Calculations on tetragonal Ti-Ni-Al compound TiNiAl2 in I4/mmm (+1.5% uniaxial strain along [001]) with PBEsol yield a magnetic moment of 0.0 μ_B/atom.

With r²SCAN, we obtain for orthorhombic InV3O8 (indium vanadium oxide) in Pnnm a magnetic moment of 0.2 μ_B/atom.

With RPBE, we obtain for orthorhombic chromium orthovanadate in Cmmm a magnetic moment of 0.5 μ_B/atom.

With r²SCAN, we obtain for tetragonal BaTi2Sb2S in P4/mmm a magnetic moment of 0.4 μ_B/atom.

Calculations on monoclinic TiTaCr2N4 (titanium tantalum chromium nitride) in P2/m (at 2.5 GPa) with MS2 (remark: doubtful) yield a magnetic moment of 0.4 μ_B/atom.

Calculations on orthorhombic CaFeGeO4 in Pnma with r²SCAN yield a magnetic moment of 0.0 μ_B/atom.

Calculations on NaNiGeO4 in P212121 with r²SCAN yield a magnetic moment of 0.0 μ_B/atom.

Calculations on tetragonal HfVSe4 (hafnium vanadium selenide) in P4/mmm with PBE yield a magnetic moment of 0.3 μ_B/atom.